Calculations on neutral H in an interstitial position (H_i) in K2TaNbO6 in P4/mmm, tetragonal (30-atom cell) with GGA-PBEsol (remark: doubtful: the moment doesn't fit the electron count, so bands are partly filled on this k-mesh) yield a calculated widest gap near the Fermi level of 1.348 eV and a calculated gap between filled and empty levels of 0.000 eV. Experiment gives undoped KTa0.5Nb0.5O3 (alloy) a band gap of 3.6 eV.
With r²SCAN, we obtain for a F-on-O substitution (F_O) (next to 1 Hf and 1 Zr) in ordered Hf0.25Zr0.75O2 in I-42m, tetragonal (1 in 16) (remark: doubtful: it includes the strain energy of another functional's geometry) a substitution energy of 0.97 eV.
With GGA-PBEsol, we obtain for neutral O in an interstitial position (O_i) in rock-salt ScP (32-atom cell) a largest shift of a host atom of 0.409 Å.
Calculations on the (11-20) face of Ga2AlBAs4 in P3m1, trigonal (7.7 Å film) with GGA-PBEsol yield an ionization potential of 5.15 eV.
Calculations on AlGa3As4 in Pm-3m with GGA-PBE (remark: doubtful) yield a density of states within about 0.4 eV of the Fermi level of 0.494 states/eV per atom.
With GGA-PBE, we obtain for the (111) face of Co3Au in Pm-3m, cubic (6.3 Å film) a density of states within about 0.2 eV of the Fermi level of 0.841 states/eV per atom and a largest spin moment on one atom of 1.750 μB.
Calculations on the (010) face of CSi4 in C2/m, monoclinic (3.5 Å film) with GGA-PBE yield a work function of 4.45 eV.
Calculations on a neutral Zr vacancy defect (Vac_Zr) (4-fold site) in Zr2N2O in P2_1/m, monoclinic (40-atom cell, from the pure elements) with GGA-PBE (remark: doubtful) yield a defect formation energy of 10.69 eV.
Calculations on a sheet of Ga2TeSe in P63mc (1 layer) with revTPSS (remark: doubtful) yield an electron affinity of 3.71 eV.
Calculations on the (10-10) face of hcp Ir in P6_3/mmc, hexagonal (14.1 Å film) with vdW-DF-C09 yield a work function of 5.26 eV. As measured, Ir (Fm-3m) has a work function of 5.27 eV (thermionic).
Calculations on a neutral S antisite on the Mo site (S_Mo) in WMoS3Te in P3m1, trigonal (24-atom cell) with GGA-PBE yield a net spin moment of the cell of 0.000 μB and a largest spin moment on one atom of 0.000 μB.
With LDA, we obtain for an atomically thin sheet of beta-InSe (2 layers) an ionization potential of 5.74 eV.
Calculations on ZrTiS2Se2 in P-3m1, trigonal with LDA yield a bulk modulus of 50 GPa.
Calculations on a Ga-on-Co substitution (Ga_Co) in FeCoC2O6 in R-3, rhombohedral (1 in 4) with LDA (remark: doubtful) yield a density of states within about 0.4 eV of the Fermi level of 0.630 states/eV per atom and a spin polarisation near the Fermi level of -93.44 %.
With HSE, we obtain for a sheet of GeSSe in P3m1 (1 layer) a calculated band gap of 0.75 eV.
With GGA-PBE, we obtain for NaLi7O4 in P-43m a density of 2.058 g/cm³, a mean distance to the nearest neighbour of 2.039 Å, a lattice constant a of 4.782 Å, a mean distance from Li to its 4 nearest neighbours of 2.059 Å and a mean distance from Na to its 4 nearest neighbours of 2.169 Å.
With LDA, we obtain for a neutral O interstitial in TiN in Immm (under +1% of biaxial strain in the (110) plane, 32-atom cell) a density of states within about 0.4 eV of the Fermi level of 0.417 states/eV per atom.
With r²SCAN, we obtain for TiMoN2 in P-3m1 a lattice constant a of 2.863 Å and a lattice constant c of 5.543 Å.
Calculations on RuCo3Ni2 in Pmmm, orthorhombic with r²SCAN yield a net moment of 1.26 μB per atom.
With GGA-PBE, we obtain for the (110) face of MnFe2Co in P4mm, tetragonal (6.0 Å film) a work function of 4.72 eV.
With MACE-MPA-0+D3(BJ) (machine-learned potential), we obtain for the (001) face of rock-salt YN in Fm-3m, cubic (4.9 Å film) a surface energy of 1.25 J/m².
With GGA-PBE, we obtain for the (100) face of Ti4NbN5 in I4/m, tetragonal (13.5 Å film) a mean distance to the nearest neighbour of 2.054 Å, a distance between the film's outermost nuclei of 12.87 Å and a shortest distance between two atoms of 1.905 Å.
With optB88-vdW, we obtain for an atomically thin sheet of In3Se2S in Cm, monoclinic (1 layer) a mean electron mass of 0.20 electron masses.
With GGA-PBEsol, we obtain for Cd2ZnTe3 in I-4m2, tetragonal a lattice constant a of 4.478 Å and a lattice constant c of 19.20 Å.
Calculations on a S-on-Sb substitution (S_Sb) in Ga3As2Sb in P3m1, trigonal (1 in 4) with revTPSS yield a calculated gap between filled and empty levels of 0.000 eV.
With GGA-PBEsol, we obtain for the (10-10) face of Nb2AlC MAX phase in P6_3/mmc, hexagonal (10.7 Å film) a work function of 4.08 eV.
With GGA-PBE, we obtain for cubic perovskite SrSnO3 a longitudinal speed of sound in a polycrystal of 6.554 km/s, a transverse speed of sound in a polycrystal of 3.804 km/s and an elastic Debye temperature of 523.1 K.
With PW91, we obtain for a Si-on-Ga substitution (Si_Ga) in AuGa in Pnma, orthorhombic (25% Si) (remark: doubtful: the k-mesh, or the interpolation on it, may be too coarse) a density of states within about 0.4 eV of the Fermi level of 0.305 states/eV per atom.
Calculations on Hf substituting for La (site 1 of 2) in La3Al11 in Immm (11.1% Hf) with SCAN yield a density of states within about 0.4 eV of the Fermi level of 0.377 states/eV per atom.
With MACE-MPA-0 (machine-learned potential), we obtain for a neutral Ni vacancy defect (Vac_Ni) (site 1 of 6) in Pt2Ni6GeSi3 in Pm, monoclinic (24-atom cell, from the pure elements) a defect formation energy of 0.84 eV.
With PET-OMAD-S (machine-learned potential), we obtain for Ti4C3N in R-3m an energy of formation of -1.22 eV per atom.
Calculations on the (101) face of tetragonal InTe (8.3 Å film) with LDA yield an electron affinity of 4.14 eV.